First-principles data

Within PBEsol ΔSCF on r²SCAN+rVV10 geometries, a Cl atom (bonded to W) of intact adsorbed WCl5 on bare TiN(100) (coverage 0.86 per nm²) (remark: its lab check passed, but had no case like this; a charge-transfer final state, so the main line may lie higher) is found to have a core-level Cl 2p3/2 binding energy (from the Fermi level, calibrated to one measured line) of 197.74 eV. A Cl atom (bonded to Si of the surface; one of 2 alike) of reacted WCl5 (split into Cl3W (on Si) and 2 × Cl (on Si)) on bare Si(100), with buckled dimers (p(2×2)) (coverage 0.85 per nm²) was studied in r²SCAN ΔSCF on r²SCAN+rVV10 geometries (remark: its lab check passed, but had no case like this; other products may be lower), where its core-level Cl 2p3/2 binding energy (from the vacuum level of the adsorbate-free surface, calibrated to one measured line) equals 204.06 eV. Within PBEsol ΔSCF on r²SCAN+rVV10 geometries, a Cl atom (in Cl2Si; bonded to Si; one of 2 alike) of reacted Si2Cl6 (split into Cl3Si (on Pt), Cl2Si (on Pt) and Cl (on Pt)) on bare Pt(111) (coverage 0.94 per nm²) (remark: its lab check passed, but had no case like this; other products may be lower) is found to have a core-level Cl 2p3/2 binding energy (from the Fermi level, calibrated to one measured line) of 198.70 eV. Within PBEsol ΔSCF on r²SCAN+rVV10 geometries, a Cl atom (in ClMoO2; bonded to Mo) of reacted MoO2Cl2 (split into ClHMoO3 (with OH from the slab, with no bond to the surface) and Cl (on Zn)) on hydroxylated wurtzite ZnO(10-10) with 3.0 terminal OH, 3.0 bridging OH and 3.0 H2O per nm² (coverage 0.75 per nm²) (remark: its lab check passed, but had no case like this; other products may be lower) is found to have a core-level Cl 2p3/2 binding energy (from the vacuum level of the adsorbate-free surface, calibrated to one measured line) of 204.41 eV. Within PBEsol ΔSCF on r²SCAN+rVV10 geometries, a Cl atom (bonded to Ge) of intact adsorbed GeCl4 on pristine iridium (111) substrate (coverage 0.98 per nm²) (remark: its lab check passed, but had no case like this; partly dissociated, with a bond stretched by over 18%; at best metastable, as a reacted form is lower; a charge-transfer final state, so the main line may lie higher) is found to have a core-level Cl 2p3/2 binding energy (from the Fermi level, calibrated to one measured line) of 198.14 eV. Within PBEsol ΔSCF on r²SCAN+rVV10 geometries, a Cl atom (bonded to 4 Cu of the surface) of the adsorbed product of the step SiH2Cl2 → SiH2Cl* + Cl* on pristine copper (100) substrate (coverage 0.99 per nm²) (remark: its lab check passed, but had no case like this; the product may have lower forms) is found to have a core-level Cl 2p3/2 binding energy (from the Fermi level, calibrated to one measured line) of 198.76 eV. A Cl atom (bonded to Al) of intact adsorbed AlCl3 on AlN(10-10) slab with each top Al terminated by a single NH2 and each top N by a single H (coverage 1.08 per nm²) was studied in PBEsol ΔSCF on r²SCAN+rVV10 geometries (remark: its lab check passed, but had no case like this), where its core-level Cl 2p3/2 binding energy (from the vacuum level of the adsorbate-free surface, calibrated to one measured line) equals 202.23 eV. A Cl atom (bonded to B, and to Si of the surface; one of 2 alike) of intact adsorbed BCl3 on bare (10-10) β-Si3N4 (coverage 0.76 per nm²) was studied in PBEsol ΔSCF on r²SCAN+rVV10 geometries (remark: its lab check passed, but had no case like this; at best metastable, as a reacted form is lower; a bond of the surface opens), where its core-level Cl 2p3/2 binding energy (from the vacuum level of the adsorbate-free surface, calibrated to one measured line) equals 207.00 eV. A Cl atom (in Cl5Si2; bonded to Si; one of 5 alike) of the adsorbed product of the step O-H* + Si2Cl6 → O-Si(SiCl3)Cl2* + HCl (SiCl3 = trichlorosilyl) on GaN(0001), with OH on three in four of the top Ga atoms and H2O on the rest (coverage 0.95 per nm²) was studied in PBEsol ΔSCF on r²SCAN+rVV10 geometries (remark: its lab check passed, but had no case like this; the slab has an unscreened polarization field; the surface is metastable, as it has a lower form; the slab's own field lowers the top's lines by roughly 0.2 eV against the substrate's; the product may have lower forms), where its core-level Cl 2p3/2 binding energy (from the vacuum level of the adsorbate-free surface, calibrated to one measured line) equals 204.64 eV. Within HSE06 ΔSCF on r²SCAN+rVV10 geometries, a Cl atom (bonded to Hf of the surface) of reacted HCl (split into Cl (on Hf) and H (on O)) on bare amorphous HfO2 substrate (coverage 0.84 per nm²) (remark: its lab check passed, but had no case like this; one small patch, and a learned potential made the glass; other products may be lower) is found to have a core-level Cl 2p3/2 binding energy (from the vacuum level of the adsorbate-free surface, calibrated to one measured line) of 203.61 eV. A Cl atom (bonded to Nb, and to Ru of the surface; one of 2 alike) of intact adsorbed NbCl5 on Ru(0001)-(2×2) with 0.25 ML of O in hcp sites (coverage 0.99 per nm²) was studied in PBEsol ΔSCF on r²SCAN+rVV10 geometries (remark: its lab check passed, but had no case like this), where its core-level Cl 2p3/2 binding energy (from the Fermi level, calibrated to one measured line) equals 198.60 eV. Within r²SCAN ΔSCF on r²SCAN+rVV10 geometries, a Cl atom (bonded to 3 Ni of the surface) of the adsorbed product of the step MoCl5 → MoCl4* + Cl* on bare Ni(111) (coverage 1.20 per nm²) (remark: its lab check passed, but had no case like this; the product may have lower forms) is found to have a core-level Cl 2p3/2 binding energy (from the Fermi level, calibrated to one measured line) of 198.53 eV. A Cl atom (bonded to Al of the surface; one of 2 alike) of the adsorbed product of the step SiH2Cl* → SiH2* + Cl* (earlier: SiH2Cl2 dissociates at its bond to Cl) on pristine aluminum (111) substrate (coverage 0.91 per nm²) was studied in r²SCAN ΔSCF on r²SCAN+rVV10 geometries (remark: its lab check passed, but had no case like this; the product may have lower forms), where its core-level Cl 2p3/2 binding energy (from the Fermi level, calibrated to one measured line) equals 198.08 eV. Within HSE06 ΔSCF on r²SCAN+rVV10 geometries, a Cl atom (bonded to Al, and to Zr of the surface) of intact adsorbed AlCl3 on hydroxylated monoclinic ZrO2(-111) surface (4.5 bridging OH/nm²) (coverage 0.75 per nm²) (remark: its lab check passed, but had no case like this; a bond of the surface opens) is found to have a core-level Cl 2p3/2 binding energy (from the vacuum level of the adsorbate-free surface, calibrated to one measured line) of 203.52 eV. Within PBEsol ΔSCF on r²SCAN+rVV10 geometries, a Cl atom (in Cl3Nb; bonded to Nb, and to Si of the surface; Cl-Nb 2.91 Å, Cl-surface Si 2.13 Å) of reacted NbCl5 (split into Cl3Nb (on Ni and Si), Cl (on Si) and Cl (on Ni and Si)) on pristine (010) facet of Pnma NiSi (smallest lattice constant b) (coverage 0.89 per nm²) (remark: its lab check passed, but had no case like this; the thin slab distorts; the surface is metastable, as it has a lower form; other products may be lower) is found to have a core-level Cl 2p3/2 binding energy (from the Fermi level, calibrated to one measured line) of 198.63 eV. An added Cl atom (bonded to 1 Hf at 2.47 Å and 1 Zr at 2.52 Å with an angle of 103°; 0.1 Å into the amorphous SiO2 from the interface) at an O vacancy with added Cl (charge -1; 0.1 Å into the amorphous SiO2 from the interface) in a stack of o-Hf0.5Zr0.5O2(100) on a-SiO2 was studied in r²SCAN ΔSCF on HSE06 geometries (remark: atoms' shifts narrowly missed their lab check; one small model of the interface; the alloy is an ordered stand-in; includes a wider rearrangement of the stack; atoms move off their sites), where its core-level Cl 2p3/2 binding energy (from the valence band maximum of orthorhombic Hf0.5Zr0.5O2, calibrated to one measured line) equals 195.98 eV.